We ran HSEsol on the (11-20) face of F6GaLiTl2 in P-3m1 (11.7 Å slab) and found that its calculated band gap is 6.03 eV.
When Cu2HgSeSiTe3 in Cm is calculated with HSEsol, the calculated band gap is 0.64 eV.